Calculated properties

PbCa3O4 (space group C2/m) | DFT-PBE | effective mass of electrons 1.51 m0
Rb2Sn2O3 (space group R-3m), +1% biaxial strain in the (0001) plane, other dimensions held | AM05 (remark: doubtful: the differences between the cells may be largely numerical noise or rounding) | effective mass of electrons 0.34 m0
trigonal ordered Cd₀.₂₅Hg₀.₂₅Zn₀.₅Se (space group P3m1), on the lattice of CdHgZn2S4 | DFT-PBE | effective mass of electrons 0.07 m0
tetragonal ordered SrHf₀.₅Ti₀.₅O₃ (space group I4/m), +1% uniaxial strain along [110] | DFT-PBE (remark: doubtful) | effective mass of electrons 0.80 m0
rhombohedral ZnSiN₂ (space group R3m) | DFT-r2SCAN | effective mass of electrons 0.25 m0
monoclinic ordered Hf₀.₅Zr₀.₅O₂ (space group Pc), at 4 GPa | rVV10 | effective mass of electrons 1.41 m0
cubic BaTiO3 (space group Pm-3m), -1% uniaxial strain along [111] | DFT-PBE | effective mass of electrons 0.59 m0; vs lab value: unstrained BaTiO3 (P4mm): electron mass 6.5 m_e
tetragonal HfSn₃O₈ (space group I4̄2m), at 2.5 GPa | r²SCAN+rVV10 | effective mass of electrons 0.26 m0
orthorhombic TiWO₅ (space group Pmc2₁) | DFT-r2SCAN (remark: doubtful) | effective mass of electrons 0.98 m0
rhombohedral ordered MgSn₀.₅Ge₀.₅O₃ (space group R3) | DFT-PBEsol | effective mass of electrons 0.30 m0
tetragonal Sr₂HfSnO₆ (space group P4/m) | DFT-PBE (remark: doubtful) | effective mass of electrons 0.46 m0
sillimanite (Al2SiO5) (space group Pnma) | PBE+D4 | effective mass of electrons 0.43 m0
α-PbO2-type TiO₂ | DFT (LDA) (remark: doubtful) | effective mass of electrons 1.91 m0; vs lab value: TiO2 (anatase, I41/amd): electron mass 1 m_e (approximate)
tetragonal ordered Rb₀.₅Na₀.₅H (space group P4/mmm) | DFT-r2SCAN | effective mass of electrons 0.50 m0
AlSb, +3% biaxial strain in the (001) plane | DFT-r2SCAN (remark: doubtful: the result may have an error that comes from the set-up or the analysis) | effective mass of electrons 0.31 m0; vs lab value: unstrained AlSb (F-43m): electron mass 0.3 m_e (approximate)
trigonal Pb₂SnI₆ (space group P3m1) | rev-vdW-DF2 | effective mass of electrons 0.34 m0